OFR2 predicts that P_N (site 2 of 2) in Ta5CN4 [P-6m2] (1 of 16 replaced) has a density of states within about 0.4 eV of the Fermi level of 0.312 states/eV per atom.

DFT-PBEsol gives neutral V_N in Nb2CN [Cmc21] (32-atom simulation cell) a density of states within about 0.4 eV of the Fermi level of 0.500 states/eV per atom.

MGGAC predicts that a (100)-oriented surface of MgAgZn2 [I-4m2] (4.1-Å-thick slab) (remark: doubtful) has a density of states within about 0.2 eV of the Fermi level of 0.312 states/eV per atom.

DFT-HSE06 gives Co3Si2 [P-3m1] a theoretical band gap of 0.00 eV.